First-principles data

Task: estimate the optB86b-vdW result for rucklidgeite (Bi<sub>2</sub>PbTe<sub>4</sub>) in R-3m.
Answer: magnetic moment per atom 0.00 μB/atom

Task: estimate the DFT (PBE) result for ZrY<sub>4</sub>Ge<sub>3</sub> in P-31m.
Answer: ρ<sub>calc</sub> 5.74 g/cm³, decomposition energy ΔE<sub>d</sub> (compound minus competing phases) 26 meV/atom, E<sub>coh</sub> 5.08 eV/atom and DOS at E<sub>F</sub> 0.61 per eV per atom

Q: What does r2SCAN with independent particles and HSE06's gap, at long wavelengths give for SnCs<sub>2</sub>F<sub>6</sub> in P-3m1?
A: The static birefringence Δn (IPA) is 0.012 and the independent-particle refractive index in the long-wavelength limit is 1.49.

Task: estimate the rev-vdW-DF2 result for GeH3Cl in Cmc21.
Answer: average volume per atom 16.1 A^3/atom

Q: What does r2SCAN+rVV10 give for AgGeBSe<sub>4</sub> in I-4?
A: The average volume per atom is 22.9 A^3/atom.

Task: estimate the DD-r2SCANH with spin-orbit coupling result for Cs2SnBr6 in P-3m1.
Answer: calculated E<sub>gap</sub> 3.61 eV

Task: estimate the HSE06+D3 result for Al<sub>2</sub>SeS<sub>2</sub> in I4<sub>1</sub>md.
Answer: calculated E<sub>gap</sub> 3.76 eV

Task: estimate the r2SCAN+rVV10 result for HgCaCl<sub>4</sub> in P2<sub>1</sub>/c.
Answer: formation energy per atom -1.79 eV/atom